| Formula | System | Functional | Remark | Strain imposed on the film's plane through the basal lattice constant (positive if tensile) [%] | Strain imposed on the film's plane through lattice constant c (positive if tensile) [%] |
|---|---|---|---|---|---|
| TiO2 in the rutile structure with Al on 2 of the Ti sites and 1 O site left vacant in 8 formula units | film orientation: (110), in-plane lattice: clamped to SnO2, space group: P1, configuration: lowest in energy found | DFT (LDA) | not checked against measurements; the film keeps a shear from its dopants' order | 4.90 | 9.05 |